At the DFT (r2SCAN) level, rock-salt AsSc shows a formation energy per atom of -1.59 eV atom⁻¹. Measurements on it find a formation enthalpy of -268 kJ/mol (298 K).

At the DFT (r2SCAN) level, CuIrNb in Pnma shows a formation energy per atom of -0.31 eV atom⁻¹.

At the DFT (r2SCAN) level, Ge2N2O in Cmc21 shows a formation energy per atom of -0.66 eV atom⁻¹.

At the DFT (r2SCAN) level, N3TaZr in R3c shows a formation energy per atom of -1.48 eV atom⁻¹.

According to DFT (r2SCAN), Pa3Si in Pm-3n has a formation energy per atom of 0.00 eV atom⁻¹.

At the SCAN level, Cs4SiTe4 in P-43n shows a formation energy per atom of -1.00 eV atom⁻¹.

According to DFT (r2SCAN), FeHfSi3 in Pnma has a formation energy per atom of -0.43 eV atom⁻¹.

At the DFT (r2SCAN) level, Fe8Nb3Zn in P3m1 shows a formation energy per atom of -0.03 eV atom⁻¹.

At the DFT (r2SCAN) level, YTiN in P-3 shows a formation energy per atom of -1.30 eV atom⁻¹.

At the DFT (PBEsol) level, Al2Co3Y in P6/mmm shows a formation energy per atom of -0.40 eV atom⁻¹.

According to DFT (r2SCAN), Sr2Mo2O5 in C2/c has a formation energy per atom of -2.46 eV atom⁻¹.

According to r2SCAN+U, F4NaO3SV in P21/m has a formation energy per atom of -2.43 eV atom⁻¹.

According to DFT (r2SCAN), BCaNi in P4/nmm (treated as non-magnetic) has a formation energy per atom of -0.27 eV atom⁻¹.

According to DFT (r2SCAN), AgZrNSe in Pmmn has a formation energy per atom of -1.18 eV atom⁻¹.

According to r2SCAN+rVV10, chalcopyrite As2MgSi has a formation energy per atom of -0.41 eV atom⁻¹.

According to r2SCAN+rVV10, Ga3O6Rh in R3 has a formation energy per atom of -1.81 eV atom⁻¹.

According to DFT (r2SCAN), Al3LaPdSi2Y2 in Amm2 has a formation energy per atom of -0.80 eV atom⁻¹.

At the DFT (r2SCAN) level, MoO6PdRu in Pc shows a formation energy per atom of -1.38 eV atom⁻¹.

At the DFT (r2SCAN) level, In2Si2Sn3 in P1 shows a formation energy per atom of 0.07 eV atom⁻¹.

According to r2SCAN+U, Ni2O5Rb2 in C2 has a formation energy per atom of -0.88 eV atom⁻¹.

At the DFT (r2SCAN) level, CN8Zr7 in P-1 shows a formation energy per atom of -1.62 eV atom⁻¹.

At the DFT (PBEsol) level, CMn3Ti5 in P4/mmm shows a formation energy per atom of -0.37 eV atom⁻¹.

At the r2SCAN+rVV10 level, F2MoO4Ti in P21/m shows a formation energy per atom of -2.81 eV atom⁻¹.

At the DFT (r2SCAN) level, Y3MgSn2 in Immm shows a formation energy per atom of -0.71 eV atom⁻¹.

At the r2SCAN+U level, O2RbV in Ima2 shows a formation energy per atom of -2.12 eV atom⁻¹.

According to r2SCAN+U, MgNiO4Zr in P2 has a formation energy per atom of -2.84 eV atom⁻¹.

According to DFT (r2SCAN), K2LiSb3O9 in Pnn2 has a formation energy per atom of -1.77 eV atom⁻¹.

At the r2SCAN+U level, Fe11O16 in Imma shows a formation energy per atom of -1.63 eV atom⁻¹.

At the r2SCAN+rVV10 level, Bi11Fe12K4NaO38 in I-4m2 shows a formation energy per atom of -1.48 eV atom⁻¹.

At the hybrid DFT (HSE06) level, CaFeO3 in P21/c shows a formation energy per atom of -2.06 eV atom⁻¹.

At the DFT (r2SCAN) level, CrMn4C3 in Cmcm shows a formation energy per atom of 0.01 eV atom⁻¹.

According to DFT (r2SCAN), BCuS2 in C222 has a formation energy per atom of -0.41 eV atom⁻¹.